Calculations on BaYSi4 [Pbam] with r²SCAN yield a C11 of 93.3 GPa, a C12 of 71.8 GPa, a C13 of 35.0 GPa, a C22 of 88.9 GPa, a C23 of 38.6 GPa and a C33 of 107 GPa.

With r²SCAN+U, we obtain for YMnAlO5 [Pbam, orthorhombic] a C11 of 268 GPa, a C12 of 119 GPa, a C13 of 133 GPa, a C22 of 415 GPa, a C23 of 104 GPa and a C33 of 395 GPa.

Calculations on Ir2AgB2 [I4/mmm, tetragonal] with r²SCAN (remark: metallic, and in good metals electrons carry most of the heat) yield a K/G of 2.03, a longitudinal sound velocity of 4.80 km s⁻¹, a transverse acoustic velocity of 2.62 km s⁻¹, an average elastic wave velocity vm of 2.92 km s⁻¹, a Debye temperature θD of 379 K and a minimum lattice thermal conductivity κ_min of 1.1 W/m·K.

With r²SCAN+U+rVV10, we obtain for WCl3 [P1, triclinic] a W–Cl nearest-neighbor distance of 2.33 angstrom.

With r²SCAN, we obtain for TlBeF3 [Pnma, orthorhombic] an effective mass of electrons along the crystallographic c axis of 0.50 m_0, a conduction-band effective mass along a of 0.67 m_0 and an electron effective mass along the b axis of 0.92 m_0.

With r²SCAN, we obtain for MgGaSnS4 [Imma] an EFG Vzz (Mg) of 0.43 ×10²¹ V/m², an EFG asymmetry (Mg) of 0.01, an unsigned quadrupole coupling constant (QCC) of Mg of 2.06 MHz, a highest Mg NQR frequency of 0.617 MHz, an EFG Vzz (Ga) of 3.17 ×10²¹ V/m² and an EFG asymmetry (Ga) of 0.71.

Calculations on Mg3IrPd2Sn3 [P-62m, hexagonal] with r²SCAN yield a per-atom electron population of the occupied Sn(5p) states of 3.1 and a centre of gravity of the occupied Sn 5p states with respect to the Fermi energy of -3.50 eV.

Calculations on Hf2Rh5Sn [Pbam, orthorhombic] with r²SCAN yield an electronic DOS at the Fermi energy of 0.43 per eV per atom.